When PtNi7Ge7Si (Cm) is calculated with SevenNet-0 (machine-learned potential), the shear modulus (Hill average) is 29.03 GPa, the Young's modulus (Hill average) is 81.38 GPa, the Poisson's ratio (Hill average) is 0.402, the longitudinal speed of sound in a polycrystal is 4.545 km/s, the transverse speed of sound in a polycrystal is 1.841 km/s and the elastic Debye temperature is 258.5 K.
We ran PBE on Al3PAsSb (P3m1) and found that its shear modulus (Hill average) is 36.87 GPa, its Young's modulus (Hill average) is 92.60 GPa, its elastic constant C11 is 117.5 GPa, its elastic constant C12 is 37.41 GPa and its elastic constant C13 is 32.15 GPa.
When GaP (F-43m) is measured, the shear modulus is 56.5 GPa and the Young's modulus is 142 GPa. We ran LDA on wurtzite gallium monophosphide (P63mc) and found that its shear modulus (Hill average) is 54.16 GPa, its Young's modulus (Hill average) is 134.4 GPa, its elastic constant C11 is 164.9 GPa, its elastic constant C12 is 53.73 GPa and its elastic constant C13 is 36.54 GPa.
When KLaZr2O6 (P4/mmm) is calculated with MACE-MPA-0 (machine-learned potential), the shear modulus (Hill average) is 79.35 GPa, the Young's modulus (Hill average) is 205.0 GPa, the elastic constant C11 is 291.8 GPa, the elastic constant C12 is 82.65 GPa, the elastic constant C13 is 99.61 GPa and the elastic constant C33 is 334.3 GPa.
We ran PET-OMAD-S (machine-learned potential) on LiIn3As2Se2 (P-4m2) and found that its shear modulus (Hill average) is 18.28 GPa, its Young's modulus (Hill average) is 47.64 GPa, its elastic constant C11 is 78.06 GPa, its elastic constant C12 is 19.58 GPa, its elastic constant C13 is 30.86 GPa and its elastic constant C33 is 48.58 GPa.
We ran LDA on Ga2S3 (digallium trisulfide) (P-3m1) (remark: doubtful) and found that its shear modulus (Hill average) is 22.47 GPa, its Young's modulus (Hill average) is 58.64 GPa, its elastic constant C11 is 159.4 GPa, its elastic constant C12 is 57.49 GPa, its elastic constant C13 is 15.20 GPa and its elastic constant C33 is 48.70 GPa.
When Bi2Te2ClI (P3m1) is calculated with PET-OMAD-S+D3(BJ) (machine-learned potential), the shear modulus (Hill average) is 13.11 GPa, the Young's modulus (Hill average) is 34.21 GPa, the elastic constant C11 is 46.23 GPa, the elastic constant C12 is 21.87 GPa, the elastic constant C13 is 21.95 GPa and the elastic constant C33 is 39.16 GPa.
We ran SevenNet-l3i5 (machine-learned potential) on W2MoN3 (P-6m2) and found that its shear modulus (Hill average) is 98.71 GPa, its Young's modulus (Hill average) is 272.4 GPa, its elastic constant C11 is 521.1 GPa, its elastic constant C12 is 300.4 GPa, its elastic constant C13 is 282.6 GPa and its elastic constant C33 is 625.5 GPa.
We ran PET-OMAD-S+D3(BJ) (machine-learned potential) on SnSi2C3 (P3m1) and found that its shear modulus (Hill average) is 126.2 GPa, its Young's modulus (Hill average) is 308.3 GPa, its elastic constant C11 is 368.8 GPa, its elastic constant C12 is 96.24 GPa, its elastic constant C13 is 73.75 GPa and its elastic constant C33 is 442.0 GPa.
When PdCo4 (I4/mmm) is calculated with MACE-MPA-0 (machine-learned potential), the shear modulus (Hill average) is 93.00 GPa, the Young's modulus (Hill average) is 240.2 GPa, the elastic constant C11 is 328.1 GPa, the elastic constant C12 is 81.94 GPa, the elastic constant C13 is 162.2 GPa and the elastic constant C33 is 260.5 GPa.
When Ta3Ti2C5 (I4/mmm) is calculated with PET-MAD-S 1.6 (machine-learned potential), the shear modulus (Hill average) is 164.0 GPa, the Young's modulus (Hill average) is 402.9 GPa, the elastic constant C11 is 457.6 GPa, the elastic constant C12 is 208.7 GPa, the elastic constant C13 is 81.85 GPa and the elastic constant C33 is 568.4 GPa.
When CdZnTe2 (P3m1) is calculated with PET-OMAD-S+D3(BJ) (machine-learned potential), the shear modulus (Hill average) is 17.81 GPa, the Young's modulus (Hill average) is 47.64 GPa, the elastic constant C11 is 71.47 GPa, the elastic constant C12 is 39.98 GPa, the elastic constant C13 is 30.58 GPa and the elastic constant C33 is 94.91 GPa.
When Ge2Si (P3m1) is calculated with GFN1-xTB (tight binding), the shear modulus (Hill average) is 37.92 GPa, the Young's modulus (Hill average) is 97.11 GPa, the elastic constant C11 is 129.9 GPa, the elastic constant C12 is 49.64 GPa, the elastic constant C13 is 42.82 GPa and the elastic constant C33 is 133.5 GPa.
When GeHfO4 (P21) is calculated with SevenNet-0 (machine-learned potential), the shear modulus (Hill average) is 18.34 GPa, the Young's modulus (Hill average) is 51.88 GPa, the Poisson's ratio (Hill average) is 0.415, the longitudinal speed of sound in a polycrystal is 6.077 km/s, the transverse speed of sound in a polycrystal is 2.321 km/s and the elastic Debye temperature is 265.9 K.
When GaInAsSb (R3m) is calculated with MACE-MPA-0 (machine-learned potential), the shear modulus (Hill average) is 22.28 GPa, the Young's modulus (Hill average) is 57.81 GPa, the elastic constant C11 is 83.87 GPa, the elastic constant C12 is 32.62 GPa, the elastic constant C13 is 26.07 GPa and the elastic constant C33 is 90.90 GPa.
We ran SevenNet-0 (machine-learned potential) on NaScF4 (sodium tetrafluoroscandate) (R-3m) and found that its shear modulus (Hill average) is 28.01 GPa, its Young's modulus (Hill average) is 72.85 GPa, its elastic constant C11 is 114.1 GPa, its elastic constant C12 is 60.35 GPa, its elastic constant C13 is 33.85 GPa and its elastic constant C33 is 80.67 GPa.
When BaAu4As2 (R-3m) is calculated with MACE-MPA-0 (machine-learned potential), the shear modulus (Hill average) is 9.78 GPa, the Young's modulus (Hill average) is 27.65 GPa, the elastic constant C11 is 80.15 GPa, the elastic constant C12 is 57.65 GPa, the elastic constant C13 is 33.59 GPa and the elastic constant C33 is 78.72 GPa.
When ThBi2 (P4/nmm) is calculated with PET-OMat-S (machine-learned potential), the shear modulus (Hill average) is 24.23 GPa, the Young's modulus (Hill average) is 64.35 GPa, the elastic constant C11 is 96.59 GPa, the elastic constant C12 is 66.80 GPa, the elastic constant C13 is 39.51 GPa and the elastic constant C33 is 84.45 GPa.
We ran PET-OMAD-S (machine-learned potential) on PbGe (F-43m) and found that its shear modulus (Hill average) is 10.57 GPa, its Young's modulus (Hill average) is 29.08 GPa, its elastic constant C11 is 45.65 GPa, its elastic constant C12 is 35.62 GPa and its elastic constant C44 is 17.33 GPa.
We ran r2SCAN on SnSi3 (P3m1) and found that its shear modulus (Hill average) is 51.85 GPa, its Young's modulus (Hill average) is 126.9 GPa, its elastic constant C11 is 151.5 GPa, its elastic constant C12 is 43.12 GPa, its elastic constant C13 is 28.99 GPa and its elastic constant C33 is 185.2 GPa.
We ran PET-OMat-S (machine-learned potential) on ordered WGe0.5Si1.5 (P2/m) and found that its shear modulus (Hill average) is 147.0 GPa, its Young's modulus (Hill average) is 354.8 GPa, its Poisson's ratio (Hill average) is 0.206, its longitudinal speed of sound in a polycrystal is 6.212 km/s, its transverse speed of sound in a polycrystal is 3.779 km/s and its elastic Debye temperature is 514.5 K.
When AgScF4 (R-3m) is calculated with PBE, the shear modulus (Hill average) is 17.62 GPa, the Young's modulus (Hill average) is 48.85 GPa, the elastic constant C11 is 105.2 GPa, the elastic constant C12 is 71.89 GPa and the elastic constant C13 is 49.11 GPa.
We ran r²SCAN+rVV10 on ScN (scandium(III) nitride) (P63/mmc) and found that its shear modulus (Hill average) is 135.5 GPa, its Young's modulus (Hill average) is 332.3 GPa, its energy relative to the rocksalt structure is 347.4 meV/atom, its Poisson's ratio (Hill average) is 0.226 and its longitudinal speed of sound in a polycrystal is 9.582 km/s.
When WTiC (Pna21) is calculated with PET-OMat-S (machine-learned potential), the shear modulus (Hill average) is 102.6 GPa, the Young's modulus (Hill average) is 270.2 GPa, the Poisson's ratio (Hill average) is 0.316, the longitudinal speed of sound in a polycrystal is 5.983 km/s, the transverse speed of sound in a polycrystal is 3.101 km/s and the elastic Debye temperature is 443.7 K.
We ran MACE-MPA-0 (machine-learned potential) on ordered Ta0.5Nb0.5Mo (Cmm2) and found that its shear modulus (Hill average) is 80.63 GPa, its Young's modulus (Hill average) is 219.2 GPa, its Poisson's ratio (Hill average) is 0.360, its longitudinal speed of sound in a polycrystal is 5.677 km/s, its transverse speed of sound in a polycrystal is 2.659 km/s and its elastic Debye temperature is 346.9 K.
When CdHg3S2Se2 (P3m1) is calculated with PET-OMAD-S (machine-learned potential), the shear modulus (Hill average) is 13.73 GPa, the Young's modulus (Hill average) is 37.92 GPa, the elastic constant C11 is 72.22 GPa, the elastic constant C12 is 47.19 GPa, the elastic constant C13 is 39.12 GPa and the elastic constant C33 is 85.10 GPa.
When LaScO3 (lanthanum scandium oxide) (P2/m) is calculated with MACE-MPA-0 (machine-learned potential), the shear modulus (Hill average) is 43.01 GPa and the Young's modulus (Hill average) is 113.3 GPa.
We ran GFN1-xTB (tight binding) on Ti4NbN5 (C2/m) and found that its shear modulus (Hill average) is 122.2 GPa, its Young's modulus (Hill average) is 313.0 GPa, its Poisson's ratio (Hill average) is 0.281, its longitudinal speed of sound in a polycrystal is 7.637 km/s, its transverse speed of sound in a polycrystal is 4.215 km/s and its elastic Debye temperature is 683.6 K.
When InGa2Al2As5 (Imm2) is calculated with SevenNet-l3i5 (machine-learned potential), the shear modulus (Hill average) is 29.20 GPa and the Young's modulus (Hill average) is 75.22 GPa.
When AlN (P63mc) is measured, the shear modulus is 126 GPa (ceramic, hot-pressed) and the Poisson's ratio is 0.25 (ceramic, hot-pressed). When AlN (hexagonal, P63mc) is measured, the Young's modulus is 350 GPa (ceramic, approximate). We ran PET-OMat-S (machine-learned potential) on AlN (Fm-3m) and found that its shear modulus (Hill average) is 187.5 GPa, its Young's modulus (Hill average) is 441.3 GPa, its elastic constant C11 is 378.7 GPa, its elastic constant C12 is 151.8 GPa, its elastic constant C44 is 262.6 GPa and its Poisson's ratio (Hill average) is 0.177.
We ran GFN1-xTB (tight binding) on Al3PAs2 (Cm) and found that its shear modulus (Hill average) is 31.72 GPa, its Young's modulus (Hill average) is 82.46 GPa, its highest zone-centre vibration of the computed cell is 404.6 cm⁻¹, its energy relative to the Imm2 order is 0.640 meV/atom, its Poisson's ratio (Hill average) is 0.300 and its Vickers hardness (empirical estimate) is 4.790 GPa.
We ran PET-OMAD-S+D3(BJ) (machine-learned potential) on W2MoSi6 (C222) and found that its shear modulus (Hill average) is 149.4 GPa, its Young's modulus (Hill average) is 367.7 GPa, its Poisson's ratio (Hill average) is 0.231, its longitudinal speed of sound in a polycrystal is 6.863 km/s, its transverse speed of sound in a polycrystal is 4.061 km/s and its elastic Debye temperature is 571.4 K.